DFT results

When a sheet of Bi6Te5SSe3 is calculated with HSE06, the calculated band gap is 1.45 eV.
We ran PBE+D3(BJ) on Mg2Zn3CdSSe5 (P3m1) and found that its calculated band gap is 1.04 eV.
When a two-dimensional crystal of FePTe$_{3}$ (C2/m) (2-layer-thick film) is calculated with r²SCAN (remark: doubtful), the work function is 4.85 eV.
When a neutral vacant Te site in Ge₃SSeTe (P3m1, No. 156) (24-atom host supercell, chemical potentials taken from the elemental phases) is calculated with PBEsol, the formation energy is 1.92 eV.